According to r2SCAN meta-GGA, an O atom (bonded to 2 In, 1 Ga and 1 Zn; 3.88 Å from the defect) at interstitial H (charge +1; as a hydroxyl; nearest metals In at 2.7 Å, In at 2.8 Å, Zn at 2.9 Å, In at 3.2 Å and In at 3.6 Å) in InGaZnO4 (amorphous, low density, 4.75 g/cm³) (remark: such values missed their lab check; a learned potential made the glass; includes a lasting rearrangement of the glass) has a ¹⁷O quadrupole coupling constant (C_Q) of -3.08 MHz and an electric field gradient asymmetry parameter of 0.61.